Simulation summary

We ran r2SCAN meta-GGA on P solutes at the symmetric Σ11 (332)[11̄0] tilt boundary in fcc Cu (occupying Cu lattice sites, 0.83 solutes per nm²) and found that its shortest P–Cu interatomic distance is 2.30 Å, its Bader-analysis charge state of the phosphorus solute (negative = electrons gained) is -0.58 e and its change in grain boundary normal expansion with respect to the clean boundary is -0.02 Å.